Simulation summary

* GaBe2Si2N5 (Cc, No. 9): LAK calculated density 3.94 g/cm^3
* Ga15MnAs15Se (Cm, No. 8), (10-1) slab: r2SCAN E_surf 0.67 J/m2
* Co3MnTa2 (R-3m, No. 166), (11-23) slab: r2SCAN work function φ 4.52 eV
* Hg13Se2 (C2/m, No. 12): r2SCAN cell volume per atom 27.1 Å3/atom
* Ir3Ba2O9 (P-62c, No. 190): r2SCAN ΔEf -1.47 eV/atom
* Co2SrF6 (P-31m, No. 162): HSE06 (remark: the magnetic order is undecided) maximum local magnetic moment 2.66 μ_B, saturation magnetisation μ_0M_s 0.54 T, lowest energy among non-FM spin configurations, referenced to FM 0.0 meV per magnetic atom
* Sc5Tl3O12 (Pm, No. 6): r2SCAN net magnetic moment μ 0.00 μB per atom
* cubic CdRbF3: r2SCAN net magnetic moment μ 0.00 μB per atom
* stannite ZnCu2GeS4, hydrogen interstitial: r2SCAN, against HSE06's band edges donor transition level below the conduction band minimum 0.50 eV, acceptor level above the VBM 1.14 eV, deepest defect energy level (above the VBM or below the CBM, whichever is closer) 0.50 eV, formation energy of interstitial H⁺ with the Fermi level at the valence band maximum 1.05 eV
* Zr2HfSi (P42/n, No. 86): r2SCAN shear modulus μ 66 GPa, E-modulus 167 GPa
* FePd (P2/m): r2SCAN maximum local magnetic moment 3.28 μ_B, saturation magnetisation μ_0M_s 1.45 T, magnitude of the spin polarization at the Fermi level 59 %, lowest energy among non-FM spin configurations, referenced to FM 49 meV per magnetic atom; vs experiment: FePd (L1_0, P4/mmm): saturation magnetisation 1.382 T (298 K); FePd (P4/mmm): ordered moment 2.9 μB (for Fe, neutron diffraction)
* Hf2LuCsO6 (R-3, No. 148): r2SCAN cell volume per atom 20.0 Å3/atom
* W2Ta14Sb (I4/mmm, No. 139): r2SCAN+rVV10 cell volume per atom 17.7 Å3/atom
* InAs (P42/mnm, No. 136): r2SCAN+rVV10 ΔEf -0.28 eV/atom; vs experiment: InAs (ZnS type, F-43m): formation enthalpy -57.7 kJ/mol (298 K)
* Ag35La (P-6m2, No. 187), (0001) slab: r2SCAN E_surf 0.83 J/m2
* Sn3Na4GeP4 (P3m1, No. 156), (01-12) slab: r2SCAN+rVV10 (remark: may be polar) E_surf 0.74 J/m2